DFT results

| Crystal | System | Theory | Remark | Zn 2p core-level binding energy shift relative to the Zn average in the defect-free film [eV] |
|---|---|---|---|---|
| amorphous InGaZnO4 (cooled at 270 K/ps) | Zn atom (neighbours O at 1.92, 1.97, 1.97 and 1.97 Å; nearest metal Zn at 2.98 Å), defect-free, quenched sample 2 | LAK ΔSCF on r2SCAN geometries | not checked against measurements; a learned potential made the glass | -0.50 |